Simulation summary

When In3SbSe2 in I4/mmm is calculated with DFT-HSE06, the density of states within about 0.2 eV of the Fermi level is 0.270 states/eV per atom, the shear modulus (Hill average) is 24.81 GPa, the Young's modulus (Hill average) is 64.60 GPa, the elastic constant C11 is 81.38 GPa, the elastic constant C12 is 43.90 GPa and the elastic constant C13 is 27.28 GPa.